Simulation summary

compound  space group  functional  calculated minimum direct band gap [eV]
trigonal SrRhIrP<sub>2</sub>  P3<sub>2</sub>21, #154  DFT-HSE06  0.62
tetragonal Ag<sub>2</sub>ZnSiTe<sub>4</sub>  I-42m, #121  DFT-HSE06  0.96